Simulation summary

[rev-vdW-DF2] clean Co(0001), ordered monolayer of the carboxylic acid C13H26O2 (R-COOH → RCOO* + ½ H2, R = dodecyl), 4.76 × 10¹⁴ molecules/cm², 1 per cell: number of gauche dihedrals in the tail chains = 0 per cell, avg. no. of bonds to substrate = 2 per molecule, average length of the bonds between the molecule's oxygen and surface cobalt = 1.98 angstrom
[rev-vdW-DF2] clean TiO₂ anatase (101), ordered monolayer of the carboxylic acid C19H38O2 (R-COOH → RCOO* + H*, R = octadecyl, H* on a surface anion), 2.58 × 10¹⁴ molecules/cm², 1 per cell: number of gauche dihedrals in the tail chains = 0 per cell, avg. no. of bonds to substrate = 2 per molecule, average length of the bonds between the molecule's oxygen and surface titanium = 2.08 angstrom
[rev-vdW-DF2] bare monoclinic HfO2(001), ordered monolayer of the thiol C10H5F17S (R-SH → RS* + H*, R = 1H,1H,2H,2H-perfluorodecyl, H* on a surface anion), 1.9 molecules per nm², 1 per cell: number of gauche dihedrals in the tail chains = 0 per cell, avg. no. of bonds to substrate = 2 per molecule, average length of the bonds between the molecule's sulfur and surface hafnium = 2.72 angstrom
[rev-vdW-DF2] pristine TiN(100), ordered monolayer of the phosphonic acid C18H39O3P (R-PO(OH)2 → RPO3* + H2, R = octadecyl), 3.2 × 10¹⁴ molecules/cm², 2 per cell: number of gauche dihedrals in the tail chains = 0 per cell, avg. no. of bonds to substrate = 3 per molecule, average length of the bonds between the molecule's oxygen and surface titanium = 2.01 angstrom